## amorphous hafnium zirconium lanthanum scandium oxide (Zr/(Hf+Zr+La+Sc) = 0.31, La/(Hf+Zr+La+Sc) = 0.18, Sc/(Hf+Zr+La+Sc) = 0.1)
r2SCAN meta-GGA results
remark: a learned potential made the glass
static dielectric constant: 22.6

## amorphous hafnium zirconium yttrium oxide (Zr/(Hf+Zr+Y) = 0.38, Y/(Hf+Zr+Y) = 0.18)
r2SCAN meta-GGA results
remark: a learned potential made the glass
static dielectric constant: 21.3

## amorphous tin aluminum germanium oxide (Al/(Sn+Al+Ge) = 0.36, Ge/(Sn+Al+Ge) = 0.09)
r2SCAN meta-GGA results
remark: a learned potential made the glass
static dielectric constant: 12.1

## amorphous SiLaON (33.7 at.% Si, 6.9 at.% La, 22.6 at.% O and 36.8 at.% N)
r2SCAN meta-GGA results
remark: a learned potential made the glass
static dielectric constant: 10.2

## amorphous Ge–Te–Se (6 at.% Ge, 20 at.% Te and 74 at.% Se)
r2SCAN meta-GGA results
remark: a learned potential made the glass
static dielectric constant: 15.0

## amorphous lanthanum aluminum gallium oxide (La$_{0.5}$Al$_{0.37}$Ga$_{0.13}$O$_{1.5}$)
r2SCAN meta-GGA results
remark: a learned potential made the glass
static dielectric constant: 16.6

## amorphous GeSeS (atomic ratio Ge:Se:S = 50:30:20)
r2SCAN meta-GGA results
remark: a learned potential made the glass
static dielectric constant: 22.2

## amorphous Ge26Se45S18Te11
r2SCAN meta-GGA results
remark: a learned potential made the glass
static dielectric constant: 8.03

## amorphous Si56P30B14 oxide
r2SCAN meta-GGA results
remark: a learned potential made the glass
static dielectric constant: 4.31

## amorphous indium zinc tin germanium oxide (Zn/(In+Zn+Sn+Ge) = 0.29, Sn/(In+Zn+Sn+Ge) = 0.27, Ge/(In+Zn+Sn+Ge) = 0.14)
r2SCAN meta-GGA results
remark: a learned potential made the glass
static dielectric constant: 13.5

## amorphous Ge–Te–Se (47 at.% Ge, 15 at.% Te and 38 at.% Se)
r2SCAN meta-GGA results
remark: a learned potential made the glass
static dielectric constant: 21.7

## amorphous ITZO (Zn:In:Sn = 43:31:26)
r2SCAN meta-GGA results
remark: a learned potential made the glass
static dielectric constant: 14.9

## amorphous boron aluminum silicon oxide (Al/(B+Al+Si) = 0.26, Si/(B+Al+Si) = 0.25)
r2SCAN meta-GGA results
remark: a learned potential made the glass
static dielectric constant: 4.97

## amorphous Hf53Mg47 oxide
r2SCAN meta-GGA results
remark: a learned potential made the glass
static dielectric constant: 16.4

## amorphous lanthanum zirconium aluminum oxide (Zr/(La+Zr+Al) = 0.25, Al/(La+Zr+Al) = 0.19)
r2SCAN meta-GGA results
remark: a learned potential made the glass
static dielectric constant: 21.7

## amorphous zinc magnesium tin oxide (Mg/(Zn+Mg+Sn) = 0.24, Sn/(Zn+Mg+Sn) = 0.24)
r2SCAN meta-GGA results
remark: a learned potential made the glass
static dielectric constant: 13.6